At the DFT-HSE06 level, a nearest-neighbor Si_Al–Vac_O pair in α-alumina (space group R-3c) (charge 0, spin 1/2, about C1 symmetry, nucleus: O with 4 Al at 1.84 to 2.04 Å, 4.18 Å from the atom with the most spin) (remark: this charge is never the stable one) shows a principal component of A(¹⁷O) with the smallest absolute value of -51.1 MHz, an intermediate-magnitude principal value of the ¹⁷O hyperfine tensor of -51.2 MHz, a ¹⁷O principal hyperfine coupling constant (largest in magnitude) of -68.1 MHz and a core-polarization contribution to the ¹⁷O isotropic hyperfine coupling constant of 3.53 MHz.
According to HISS, a Si vacancy near the interface of Si3N4 on Si(001) (9.3 Å into the Si from interface 2, at a site bonded to 4 Si) (remark: one site in one model; a nearby site is lower; a lower state of another sort isn't counted; the same calculation in HSE06 missed its lab check) has an ε(+2/+1) − E_VBM, Si of 0.11 eV and an ε(+1/0) − E_VBM, Si of 0.51 eV.